Simulation summary

Formula, System, Functional, Remark, Result
Si(100)-(2×1) passivated with one Cl per dimer atom (two per dimer), "etch step (*Si)SiCl3 → *SiCl + SiCl2(g) (SiCl2 leaving; once the site has reacted with 2 HCl), in-plane supercell area: 1.18 nm2", r²SCAN+rVV10, this method missed its lab check on barriers; includes the strain of a crowded layer, activation barrier 1.71 eV; reverse barrier (from the adsorbed products) 0.70 eV
amorphous Si₃N₄ functionalized with NH₂ (4.3/nm²) and NH (4.3/nm²), "etch step (*N)3Si(NH2) + HF(g) + H2O(g) → (*N)2SiF(NH2) + *NH + H2O(g) (HF breaking the Si-N back bond, with H2O as the proton's relay), scission of the 1.79 Å bond at the Si with starting Si-N bonds of 1.73, 1.73, 1.79 and 1.79 Å, in-plane cell area 1.16 nm²", r²SCAN+rVV10, "this method missed its lab check on barriers; a higher saddle may lie on the way; a lower path may exist; its edge-sharing tetrahedra may be unusually reactive; one patch of a glass that a learned potential made; one site of one small amorphous model; the surface is metastable, as it has a lower form", activation barrier (from the adsorbed state) 1.20 eV; transition-state energy (relative to the separated reactants) -0.54 eV; reverse barrier (from the adsorbed products) 0.66 eV
"Cu(111) surface, no adsorbates or surface termination groups", "reaction HfCl4 → HfCl3* + Cl* (dissociative adsorption), 0.88 nm² simulation cell", r²SCAN+rVV10, this method missed its lab check on barriers, activation barrier (from the adsorbed state) 0.13 eV; transition-state energy (relative to the separated reactants) -1.11 eV; reverse barrier 0.04 eV; overall barrier (largest rise from any state to a later one) 0.13 eV
clean Si(001)-2×1 with a single As atom at the nearest non-bonded equivalent surface site, "reaction AsH3(g) → AsH2* + H* (dissociative adsorption) at the two atoms of one dimer (bare Si and bare Si), 2.36 nm² simulation cell", rev-vdW-DF2//r²SCAN+rVV10, r2SCAN+rVV10 missed its lab check on barriers; a lower path may exist; the adsorbed state is at another site, activation barrier (from the adsorbed state) 0.61 eV